{"formula": "Co", "sg": "P6/mmm, no. 191", "case": "(0001)-oriented surface, 5.6 Å film", "xc": "LDA", "remark": "doubtful: it includes the strain energy of another functional's geometry", "specific surface energy [J/m^2]": 2.87, "expt.": "Co (phase not stated): mean surface energy = 2.282 J/m² (high temperature, printed temperature unit doubtful)"}